HSE06 on r²SCAN+rVV10 geometries predicts that a polar o-phase (Pca21) Hf<sub>0.5</sub>Zr<sub>0.5</sub>O<sub>2</sub> (001) film with 4 layers of metal ions and vacuum on both sides (polar c axis, layer-by-layer Hf/Zr ordering, OH⁻ and H⁺ adsorbed on the positive and negative faces respectively, each at 1 per 26 Å²) (remark: not checked against measurements; sensitive to the arrangement of H) has a vacuum level at the polarization's positive face minus that at its negative face of 0.06 eV.